First-principles data

gaseous CHClI⁻, singlet, anion of: chloroiodomethyl radical
functional: ωB97X-D3(BJ)
harmonic vibrational wavenumber (mode 1 of 6, in increasing order): 168 cm-1
harmonic vibrational wavenumber (mode 2 of 6, in increasing order): 417 cm-1
harmonic vibrational wavenumber (mode 3 of 6, in increasing order): 554 cm-1
harmonic vibrational wavenumber (mode 4 of 6, in increasing order): 962 cm-1
harmonic vibrational wavenumber (mode 5 of 6, in increasing order): 1193 cm-1
harmonic vibrational wavenumber (mode 6 of 6, in increasing order): 2994 cm-1

sublimation 1/2 Cu2(C10H21N2)2(s) → CuC10H21N2(g) (C10H21N2 has SMILES CCC(C)N=C(C)[N-]C(C)CC), type: molecular crystal, space group: C2/c, Z (primitive): 2, model: ordered (actual crystal disordered)
functional: r²SCAN+rVV10//rev-vdW-DF2
remark: the same calculation in rev-vdW-DF2 missed its lab check on differences between like compounds; the crystal's structure is less sure, from a coarse mesh
magnitude of the static lattice energy (vibrations neglected): 312.8 kJ mol⁻¹
molar enthalpy of sublimation at T = 298 K: 307.1 kJ mol⁻¹

aqueous conversion of [Al(C2H6O7P2)(H2O)5]⁺ (octahedral, singlet, ligand bound by 1 phosphoryl O, protonated at alcohol O and phosphoryl O ×2) to [Al(C2H6O7P2)(H2O)4]⁺ (octahedral, singlet, ligand bound by 2 phosphoryl O, protonated at alcohol O and phosphoryl O ×2), balanced by liquid water; ligand, in any protonation state: 1-hydroxyethane-1,1-diphosphonate
functional: ωB97M-V/SMD//B3LYP-D4 with 12 explicit outer waters and a learned potential's vibrations
remark: not checked against measurements; unsure by about 10 kJ/mol
Gibbs energy change under standard-state conditions at 25 °C: 9.0 kJ mol⁻¹

CoSi2 (Fm-3m), Zr on Si's site
functional: RPBE + defect scattering theory
remark: not checked against measurements
Δρ0/c in the dilute limit: 14.7 μΩ cm per at.%

Pt(MeCp)Me3 adsorbed on Si(100)-(2×1), with one OH and one H on each dimer, and every OH on the same side of the row, undissociated, 0.85 molecules/nm²
functional: RPBE-D3//r²SCAN+rVV10
remark: not checked against measurements
energy of adsorption, negative when adsorption is favorable: -0.62 eV

alpha-quartz SiO₂, nitrogen substituting for oxygen (N_O), using elemental reference phases for the atomic chemical potentials
functional: rev-vdW-DF2 with HSE06 band edges
remark: not checked against measurements
defect formation energy E^f for a mid-gap Fermi level: 4.98 eV
equilibrium charge state for a mid-gap Fermi level: -1 e

CaGaN (P4/nmm), crystal structure from r2SCAN
functional: r²SCAN with spin–orbit coupling + Boltzmann transport with a constant relaxation time
remark: the same calculation in r2SCAN missed its lab check on Hall coefficients for a constant mean free path; so anisotropic that a polycrystal's value can lie far from the mean
ordinary RH at 295 K (H ∥ a, low-field limit, negative if electron-like): -10.5 ×10⁻¹⁰ m³/C
ordinary weak-field Hall coefficient at 295 K with the field along the c axis (negative for electron-like carriers): -0.463 ×10⁻¹⁰ m³/C
direction-averaged initial slope dρ_H/dB of the ordinary Hall resistivity at 295 K (negative if electron-like): -7.18 ×10⁻¹⁰ m³/C

gas-phase dissociation MoO2Cl(OiPr) → MoOCl(OiPr) + O
functional: B2GP-PLYP-D3(BJ)//ωB97X-D3(BJ)
remark: not checked against measurements
D_0: 6.66 eV